formula & space group & system & functional & remark & electron band mass [mₑ] & experimental value \\
\hline
Sr$_{5}$N$_{2}$Se$_{2}$ & C2/m, No. 12 & at a pressure of 6 GPa & HSE06 & - & 0.29 & - \\
GaNbO$_{4}$ & C2/m, No. 12 & - & PBEsol & - & 1.73 & - \\
InGa2Al2P5 & C2221 & - & TM & - & 0.35 & - \\
Sr$_{2}$ScAuO$_{6}$ & Fm-3m, No. 225 & at a pressure of 9 GPa & HSE06 & doubtful & 0.51 & - \\
Li2RaGeSe4 & I-42m & -0.8% uniaxial strain along [100] & HSE06 & - & 0.40 & - \\
Cs$_{2}$CaSnO$_{4}$ & P2/m, No. 10 & - & r²SCAN & - & 0.34 & - \\
anorpiment (As$_{2}$S$_{3}$) & - & at a pressure of 1 GPa & HSE06+D3(BJ) & - & 0.68 & - \\
GeSiCSn & I212121 & +2% uniaxial strain along [010] & HSE06 & - & 0.37 & - \\
C$_{5}$H$_{12}$Cl$_{2}$N$_{2}$Pd & P2$_{1}$2$_{1}$2$_{1}$, No. 19 & - & r²SCAN & - & 4.19 & - \\
SiO$_{2}$ & P6$_{3}$22, No. 182 & uniaxial [1-100] strain of -2% & SCAN & - & 0.57 & SiO2 (amorphous): electron mass = 0.5 m_e (film, tunnelling effective mass, thermally grown thin oxide, Fowler-Nordheim tunnelling) \\
C$_{4}$H$_{11}$NO$_{2}$S & Pmn2$_{1}$, No. 31 & +1.12% shear deformation between [100] and [001] & HISS & - & 1.06 & - \\
Pb2SnZnS4 & Pm & at 2 GPa & LDA & - & 0.45 & - \\
karrooite (MgTi$_{2}$O$_{5}$) & - & +1.8% shear deformation between [010] and [100] & GFN1-xTB (tight binding) & doubtful & 2.26 & - \\
InAl$_{4}$P$_{2}$As$_{3}$ & Imm2, No. 44 & with the lattice vectors of InGa$_{4}$P$_{2}$As$_{3}$ & r²SCAN & - & 0.34 & - \\
Hf$_{2}$TiSiO$_{8}$ & P2/m, No. 10 & - & TPSS & doubtful & 2.02 & - \\
WSSe & P3m1, No. 156 & - & HSE06+D3 & - & 0.37 & - \\
Ba$_{2}$Ga$_{2}$O$_{5}$ & Imma, No. 74 & - & PBEsol & - & 0.21 & - \\
Zr3Pt2NiGe3 & P3m1 & +0.5% biaxial strain in the (11-20) plane & r²SCAN & doubtful & 1.15 & - \\
GeBr$_{4}$ & I-42m, No. 121 & at a pressure of 1.5 GPa & HSE06+D3 & doubtful & 1.15 & - \\
Rb$_{3}$RhH$_{6}$ & Fm-3m, No. 225 & at a pressure of 3 GPa & r²SCAN & - & 0.56 & - \\
hexagonal WO$_{3}$ & P6/mmm, No. 191 & - & HSE06 & - & 0.28 & WO3 (P21/c): electron mass = 0.9 m_e (298 K, approximate value) \\
Y2S3 & Fddd & +1% biaxial strain in the (001) plane & r²SCAN & - & 0.49 & - \\
C9H3BCl4F2N2 & P-1 & - & r²SCAN+D4 & doubtful & 3.10 & - \\
delafossite YCuO2 & R-3m & - & OFR2 & doubtful & 0.73 & - \\